Calculated properties

amorphous InGaZnO_x (In/Ga/Zn molar ratio 1/1/2), Zn atom (bonded to 5 O; 3.33 Å from the defect) at interstitial H (charge +1; as a hydroxyl; nearest metals In at 2.5 Å, In at 2.6 Å, Zn at 2.7 Å, In at 2.8 Å and Zn at 2.8 Å) by r²SCAN (remark: not checked against measurements; a learned potential made the glass; without the cell's charged background, about 0.2 eV higher per unit of positive charge; with the core hole its sign may differ) → initial-state ΔBE(Zn 1s) vs. the Zn mean in the defect-free film -0.12 eV, change in the atom's initial-state Zn 1s binding energy on introducing the defect 0.06 eV
bcc Mo(110) / about 10 Å of melt-quenched Ta / bcc Mo(110) junction, min. energy over 2 small samples, stack read from bottom to top, orientation relationship: close-packed rows parallel by r²SCAN (remark: a learned potential made the glass; the film has at least partly crystallized) → lower molybdenum net Bader charge per unit area -2.1 e/nm², tantalum net Bader charge per unit area 4.2 e/nm², net charge per unit area of the top Mo from Bader analysis -2.1 e/nm²
C at the coincidence interface of Ir(111) with β-Si3N4(0001), one solute atom per 1.60 nm², matched at 25:3 surface cells, rotated by 30°, Si3N4 strained by 3.2% and 3.2% by r²SCAN (remark: this method missed its lab check; an idealized interface, with no sites tried inside the Si3N4; includes a transfer of charge that parted faces wouldn't have) → Rice-Wang embrittlement energy per solute atom, signed negative for embrittlers and positive for cohesion enhancers, solute ending up on the Si3N4 fracture surface 1.37 eV, change in work of separation per unit area, solute on the Si3N4 fracture surface 0.14 J m⁻²
titanium mononitride [Fm-3m, no. 225], under negative hydrostatic pressure by r²SCAN (remark: run without spin, though a magnetic state lies lower at the highest stress; past the first instability in r2SCAN) → stored elastic energy at 18% mean normal strain 1496.7 meV/atom, stored elastic energy at 20% mean normal strain 1749.2 meV/atom, stored elastic energy at 22% mean normal strain 2005.6 meV/atom
wurtzite AlN with Zn on 4.17% of the cation sites and Hf on 4.17% of the cation sites, stress-free, one quasi-random Al44Zn2Hf2N48 cell, single domain by r2SCAN+rVV10 (remark: this method missed its lab check) → d33 6.3 pm/V, d31 -2.5 pm/V, d15 -2.8 pm/V, d33,f of a substrate-clamped film along the c axis 4.63 pm/V
the gas-phase protolysis ZnCl2 + H2O2 → Zn(OOH)Cl + HCl by collision-limit rate theory on PBE0-D3(BJ)//ωB97X-D3(BJ) (remark: the same calculation in ωB97M-V missed its lab check on rates; no saddle was found, and the real rate may be far lower) → log10 k∞ at 100 °C (upper limit, k∞ in cm³ molecule⁻¹ s⁻¹) -21.9, log10 k∞ at 200 °C (upper limit, k∞ in cm³ molecule⁻¹ s⁻¹) -19.0, log10 k∞ at 300 °C (upper limit, k∞ in cm³ molecule⁻¹ s⁻¹) -17.2, log10 k∞ at 400 °C (upper limit, k∞ in cm³ molecule⁻¹ s⁻¹) -15.9
CH3OH* + F* → CH3O* + HF* step on the (211) surface of Ir by harmonic transition-state theory on RPBE//rev-vdW-DF2 (remark: the saddle is mainly another motion than the bond's breaking) → log10(kf/s⁻¹) at 200 °C, per site at unit coverages 9.3, log10(kf/s⁻¹) at 300 °C, per site at unit coverages 9.7, log10(kf/s⁻¹) at 400 °C, per site at unit coverages 9.9, lg(k_rev/s⁻¹) at 300 °C, site-normalised, unit coverages 8.9
Pb3Lu [Pm-3m, no. 221], geometry optimized at the r²SCAN level by r²SCAN → ⟨vF⟩ 10.2 ×10⁵ m/s
amorphous InGaZnO_x (In/Ga/Zn molar ratio 2/1/1), In atom (with a share of the trapped electrons; neighbours O at 2.10, 2.19, 2.20 and 2.24 Å; nearest metal In at 2.99 Å; 2.86 Å from the defect) at interstitial H (charge -1; as a hydroxyl; nearest metals Ga at 2.3 Å, Zn at 2.5 Å, In at 2.7 Å, In at 2.8 Å and Zn at 2.8 Å) by HSE06 on r2SCAN geometries (remark: such values missed their lab check, which had only other elements; a learned potential made the glass; it may ionize in a larger cell; metals trap two of the electrons, and in HSE06 such forms are almost never as stable as charge +1; includes a lasting rearrangement of the glass) → nuclear quadrupole interaction constant C_Q(¹¹⁵In) 142 MHz, EFG asymmetry parameter η 0.55
an O vacancy with added N near the interface of amorphous Al2O3 on amorphous InGaZnO4, 1.6 Å into the amorphous InGaZnO4 from interface 2 by r²SCAN (remark: one site in one model; includes a wider rearrangement of the stack; a lower structure may be missing; an unsure charge correction; not checked against measurements) → E_reaction (passivation, N2 reservoir) at EF = E_midgap of amorphous InGaZnO4, negative for exothermic 3.01 eV, reaction energy of passivation by NH3 with release of 3/2 H2, Fermi level at midgap of amorphous InGaZnO4 (negative = exothermic) 4.00 eV
cleavage of the Si-Si bond in the silicon model cluster Si(SiH3)F2-SiH3 by HF assisted by a second HF in water, associative reaction path, 1 M etchant as a preformed complex, 3 added explicit waters by LC-ωPBE-D3(BJ)/SMD//B3LYP-D4 (remark: this method missed its lab check; the change with temperature is unreliable) → base-10 logarithm of the per-bond Eyring rate in s⁻¹ at 80 °C and a pre-associated etchant concentration of 1 mol L⁻¹ -4.6
monoclinic hafnium dioxide [P21/c, no. 14], (V_O–Ti_Hf) defect complex, charge -2, spin 1, on the O site with 4 Hf at a mean 2.20 Å, about C1 symmetry, nucleus: Hf with 7 O at 2.07 to 2.26 Å, 3.39 Å from the atom with the most spin by HSE → local spin population from Voronoi analysis 0.010 electrons, d contribution to the site's PAW-sphere spin magnetisation 0.009 electrons
bare Co(0001) facet, reaction HfCl4 → HfCl3* + Cl* (dissociative adsorption), surface supercell of 0.84 nm² by r2SCAN+rVV10 (remark: not checked against measurements) → adsorption energy before reaction (negative if bound) -2.19 eV, ΔE_rxn from the separated reactants to the product -2.23 eV
elementary step CH3CN* → CH2CN* + H* at the Co/Si-terminated (100) surface of CoSi by harmonic transition-state theory on RPBE//rev-vdW-DF2 → log10 k_fwd (s⁻¹) at 200 °C 1.0, log10 k_fwd (s⁻¹) at 300 °C 3.1, log10 k_fwd (s⁻¹) at 400 °C 4.5, lg(k_rev/s⁻¹) at 300 °C, site-normalised, unit coverages 8.1, log10 of the reaction probability per gas-surface collision at 300 °C -8.8
Si2N2O in non-crystalline form, reaction Si-O + HCl → Si-Cl + H-O of one molecule with one Si-O bond, one bond chosen as representative, 1.6 Å long, coordination 3 O + 1 N at the attacked Si and 2 Si at the leaving O, angle at that O 145° by rev-vdW-DF2 on r2SCAN+rVV10 geometries (remark: not checked against measurements; a learned potential made the glass) → energy of the molecular precursor state relative to the gas-phase molecule plus the empty glass 1.97 eV
sublimation 1/2 Al2(C6H11O)2Cl4(s) → AlC6Cl2H11O(g) (C6H11O has SMILES [O-]C1CCCCC1), crystalline molecular solid, P-1 symmetry, primitive-cell Z = 1 by rev-vdW-DF2 (remark: this method missed its lab check on differences between like compounds; this functional's sublimation energies depend on the pseudopotentials) → magnitude of the static lattice energy (vibrations neglected) 222.5 kJ/mol, Δ_subH at 298 K 217.0 kJ/mol
amorphous InGaZnO_x (In/Ga/Zn molar ratio 3/1/2), O atom (bonded to 3 In and 1 Zn; 3.67 Å from the defect) at interstitial H (charge +1; as a hydroxyl; nearest metals In at 2.4 Å, In at 2.6 Å, In at 2.8 Å, In at 2.9 Å and In at 3.4 Å) by HSE06 on r2SCAN geometries (remark: such values missed their lab check; a learned potential made the glass) → nuclear quadrupole coupling constant C_Q of ¹⁷O 1.47 MHz
SiI3CH2CHCH2 adsorbed on Si-terminated MnP-type RhSi(011) (axes b < a < c) by optB88-vdW//rev-vdW-DF2 (remark: the same calculation in rev-vdW-DF2 missed its lab check) → adsorbate binding energy (negative = attractive) -1.59 eV, formation energy referenced to gas-phase CH4, SiH4, HI and H2 -0.88 eV
pair of neutral Br and Tl atoms in vacuum, lowest state identified, negative values mean the thallium end is negative by scalar-relativistic r2SCAN → dipole moment at R = 0.8 Å -3.20 D, dipole moment at R = 0.9 Å -2.32 D, dipole moment at R = 1 Å -2.12 D, dipole moment at R = 1.1 Å -2.09 D, dipole moment at R = 1.2 Å -2.12 D, dipole moment at R = 1.3 Å -2.16 D
β-Si3N4(0001) with 6.0 Si-H and 6.0 NH per nm², etch step (*N)2(*NH)SiH + HF(g) + H2O(g) → (*N)2(*NH)SiF + H2(g) + H2O(g) (HF replacing H, with H2O as the proton's relay), cell area 1.50 nm² by HSE06-D3(BJ)//r2SCAN+rVV10 (remark: r2SCAN+rVV10 missed its lab check on barriers) → energy barrier from the adsorbed state 1.73 eV, energy of the transition state relative to the isolated reactants 0.78 eV, transition-state energy relative to the adsorbed products 2.60 eV
gas-phase electron-impact dissociative ionization GeH2(PH3) + e⁻ → PH3⁺ + GeH2 + 2e⁻ by r2SCAN-D4//ωB97X-D3(BJ) (remark: not checked against measurements) → reaction threshold energy from thermochemistry at 0 K 10.71 eV
H2 on the (10-15) surface of ruthenium precovered with 8.9 oxygen atoms per nm², A = 1.35 nm² by r2SCAN+rVV10//rev-vdW-DF2 (remark: the same calculation in rev-vdW-DF2 missed its lab check on clean surfaces; the search may have missed a lower arrangement of the layer) → adsorbate binding energy (negative = attractive) -0.34 eV
the gas-phase ligand exchange SiH2Cl2 + SiH3N(CH3)2 → SiHCl2N(CH3)2 + SiH4 by transition-state theory with Eckart tunneling on ωB97M-V//ωB97X-D3(BJ) (remark: not checked against measurements; part of the path wasn't followed, so the barrier may be higher) → log10 of the fraction of collisions leading to reaction at 100 °C (high-pressure limit) -16.7, log10 of the fraction of collisions leading to reaction at 200 °C (high-pressure limit) -14.6, log10 of the fraction of collisions leading to reaction at 300 °C (high-pressure limit) -13.1, log10 of the fraction of collisions leading to reaction at 400 °C (high-pressure limit) -12.1
BN [F-43m], vacancy of N, charge +1 by r²SCAN (remark: such values missed their lab check, which had only other elements) → initial-state B 1s core-level shift (CLS) in binding energy vs. pristine bulk, mean over 4 atoms 1.7 Å from the defect centre 1.06 eV